Within HSE06 on r2SCAN geometries, a Ga atom (neighbours O at 1.83, 1.84 and 1.86 Å; nearest metal In at 2.94 Å; 1.67 Å from the defect) with the most spin in its sphere at an O vacancy (charge +1; the missing O was bonded to 2 In, 1 Ga and 1 Zn; nearest metals Ga at 1.7 Å, Zn at 2.0 Å, In at 2.5 Å, In at 2.9 Å and Ga at 3.2 Å) in InGaZnO4 (amorphous, low density, 5.53 g/cm³) (remark: a learned potential made the glass; this form is never the stable one in HSE06) is found to have a local s spin magnetization inside the PAW sphere of 0.074 electrons, a p-electron spin moment of the atom within its PAW sphere of 0.085 electrons and a net spin of d character in the atom's projector augmented-wave sphere of 0.016 electrons.